DFT results

According to r2SCAN+D3(BJ), 2H-TaS₂ (ε_[1-100] = +3%, uniaxial) has a mean transverse strain of -0.594 %. According to r2SCAN meta-GGA, FeK₂GeTe₄ [I-42m, no. 121] (ε_[001] = -0.5%, uniaxial) has a mean transverse strain of 0.092 %. According to r2SCAN meta-GGA, ordered AgCl₀.₇₅Br₀.₂₅ [I-42m, no. 121] (ε_[001] = -1.5%, uniaxial) has a mean transverse strain of 0.725 %. At the r2SCAN meta-GGA level, Li2TlAsI6 [R-3] (-1% uniaxial strain along [0001]) shows a mean transverse strain of 0.177 %. At the r2SCAN meta-GGA level, chalcopyrite MgSiP₂ (ε_[001] = -1.5%, uniaxial) shows a mean transverse strain of 0.546 %. At the DFT (PBEsol) level, Ga₃GdO₆ [R3, no. 146] (ε_[0001] = +2.4%, uniaxial) shows a mean transverse strain of -0.498 %. According to r2SCAN meta-GGA, AlPtSr₂ [R3m, no. 160] (ε_[11-20] = +2%, uniaxial) has a mean transverse strain of -0.758 %. According to r2SCAN meta-GGA, Zn₂Au₂Ba₃As₄ [P-3m1, no. 164] (ε_[1-100] = -1.5%, uniaxial) has a mean transverse strain of 0.426 %. According to r2SCAN meta-GGA, Ga₄P₂AsSb [P3m1, no. 156] (ε_[1-100] = -2%, uniaxial) has a mean transverse strain of 0.449 %. At the HSE06 hybrid DFT level, NaKCsSb [P-3m1, no. 164] (ε_[11-20] = -3%, uniaxial) shows a mean transverse strain of 1.007 %. According to r2SCAN meta-GGA, Ta₂Li₂SeS₃ [P3m1, no. 156] (ε_[1-100] = -1.5%, uniaxial) has a mean transverse strain of 0.324 %. According to r2SCAN meta-GGA, RhLaP [I4₁md, no. 109] (ε_[110] = -0.8%, uniaxial) has a mean transverse strain of 0.259 %. At the r2SCAN+rVV10 level, ScSnSbTe4 [R3m] (+2% uniaxial strain along [0001]) shows a mean transverse strain of -0.398 %. According to DFT (PBEsol), Al₃CuFe₂ [P4/mmm, no. 123] (ε_[110] = +1.5%, uniaxial) has a mean transverse strain of -0.337 %. At the r2SCAN meta-GGA level, CuPt-ordered In₀.₅Al₀.₅P (ε_[0001] = -1%, uniaxial) shows a mean transverse strain of 0.223 %. At the r2SCAN+D3(BJ) level, HfZrSe3Te [P3m1] (-1.5% uniaxial strain along [1-100]) shows a mean transverse strain of 0.300 %. According to r2SCAN meta-GGA, SnGaSb [P-3m1, no. 164] (ε_[1-100] = -3%, uniaxial) has a mean transverse strain of 0.772 %. According to r2SCAN meta-GGA, Co₂CsP₂ [I4/mmm, no. 139] (ε_[001] = -0.8%, uniaxial) has a mean transverse strain of 0.134 %. At the HSE06 hybrid DFT level, Ag₄NaCl₅ [I4/mmm, no. 139] (ε_[001] = -0.75%, uniaxial) shows a mean transverse strain of 0.283 %. At the r2SCAN meta-GGA level, alpha-quartz GeO₂ [P3₁21, no. 152] (ε_[1-100] = +0.8%, uniaxial) shows a mean transverse strain of -0.194 %. According to HSE06+D3, 3R-MoSe₂ (ε_[11-20] = -2%, uniaxial) has a mean transverse strain of 0.439 %. According to HSE06 hybrid DFT, ordered Ge₀.₃₇₅Si₀.₆₂₅ [R3m, no. 160] (ε_[0001] = +1.6%, uniaxial) has a mean transverse strain of -0.245 %. At the r2SCAN meta-GGA level, GaInLi₂Se₄ [I-4, no. 82] (ε_[001] = +2%, uniaxial) shows a mean transverse strain of -0.833 %. According to r2SCAN meta-GGA, Zn₂CdMgS₄ [I-42m, no. 121] (ε_[110] = -1.5%, uniaxial) has a mean transverse strain of 0.456 %. According to HSE06 hybrid DFT, MoLi₂NaF₆ [R-3, no. 148] (ε_[0001] = +1.5%, uniaxial) has a mean transverse strain of -0.470 %. According to HSE06 hybrid DFT, Zn₃CdS₃Te [P3m1, no. 156] (ε_[1-100] = +0.75%, uniaxial) has a mean transverse strain of -0.219 %. At the DFT (PBEsol) level, VCrIr3Mn3 [P-6m2] (-1% uniaxial strain along [11-20]) shows a mean transverse strain of 0.271 %. According to HSE06 hybrid DFT, hexagonal perovskite Ta₄Ba₅O₁₅ (ε_[1-100] = -1.6%, uniaxial) has a mean transverse strain of 0.458 %. According to r2SCAN meta-GGA, CuAuBa₂ [R3m, no. 160] (ε_[1-100] = -2.4%, uniaxial) has a mean transverse strain of 0.766 %. At the r2SCAN meta-GGA level, Ag₂CaGe₂ [I4/mmm, no. 139] (ε_[110] = -2%, uniaxial) shows a mean transverse strain of 0.650 %. According to r2SCAN meta-GGA, hexagonal LiO (ε_[11-20] = -0.5%, uniaxial) has a mean transverse strain of 0.118 %. At the r2SCAN meta-GGA level, TiSiC2 [P-4m2] (-2% uniaxial strain along [001]) shows a mean transverse strain of 0.666 %.